First-principles data

With PET-OMat-S (machine-learned potential), we obtain for Ru6CuIr2Co6 (Cm) (remark: not the ground state) a Voigt–Reuss–Hill shear modulus of 129.2 GPa, a VRH Young's modulus of 321.7 GPa, a maximum zone-centre vibrational frequency of the computational cell of 242.7 cm-1, a Ru2IrCo2–Ru2CuCo2 mixing energy (R3m endmembers as reference) of 3.955 meV/atom, a Hill-averaged Poisson ratio of 0.245 and a longitudinal sound velocity v_l (polycrystalline) of 5.582 km/s.

Calculations on a neutral arsenic vacancy (site 2 of 3) in Al6PAs3Sb2 (Pm, monoclinic) (24-atom cell) with DFT (r2SCAN) (remark: doubtful) yield a total magnetic moment per cell of 0.333 μB and a maximum local spin moment of 0.043 μB.

With hybrid DFT (HSE06), we obtain for Pt substituting for Pd in B2 MnPd (Pm-3m) (1 in 16) a density of states N(E) averaged over approximately E_F ± 0.4 eV of 0.359 states/eV per atom, a total magnetic moment per cell of 0.000 μB and a maximum local spin moment of 4.412 μB.

Calculations on the (110) face of Hf2RuRh (Fm-3m, cubic) (6.8 Å film) with hybrid DFT (HSE06) (remark: doubtful: it includes the strain energy of another functional's geometry) yield a γ_surf of 1.93 J/m2.

Calculations on the (010) surface of Y3Zn2Si4 (C2/m) (8.1 Å film) with vdW-DF2 yield a calculated bandgap of 0.00 eV.

With DFT (r2SCAN), we obtain for a neutral boron self-interstitial in ZrCrB (P4/nmm, tetragonal) (24-atom cell) a maximum change in position of a host atom of 0.451 Å.

Calculations on a rhenium atom occupying an indium lattice site in InGaZnO4 (R3m, rhombohedral) (1 in 4) with DFT (r2SCAN) yield an a of 3.322 Å, a c-axis length of 25.77 Å, an average distance from the dopant site to its 6 nearest neighbors of 2.071 Å and a per-atom volume change ΔV/V_0 of 0.042 %.

Calculations on Ni substituting for Co (site 3 of 3) in Co3PtAl4 (P4/mmm) (1 in 12) with DFT (r2SCAN) yield a density of states N(E) averaged over approximately E_F ± 0.4 eV of 0.476 states/eV per atom.

Calculations on a tellurium atom occupying a selenium lattice site in Sc2Se (P-3m1, trigonal) (1 in 9) with DFT (r2SCAN) yield a substitutional energy of 1.55 eV.

With DFT (r2SCAN), we obtain for the (110) face of Pt5Al (P4/mmm, tetragonal) (3.9 Å film) an avg. NN distance r_NN of 2.575 Å, a film thickness measured between the outermost atomic centers of 2.287 Å and a minimum distance between any two atoms of 2.512 Å.

Calculations on Y2ScInN (P4/mmm, tetragonal) with PET-MAD-S 1.6 (machine-learned potential) (remark: doubtful: the cell and its end members may not have kept one structure) yield a Sc3InN–Y3InN mixing energy (Pm-3m endmembers as reference) of 8.692 meV/atom.

With hybrid DFT (HSE06), we obtain for a (11-20) thin film of SrAgCu (about 11 Å thick, with Cd for the outermost Ag) a work function of 3.34 eV.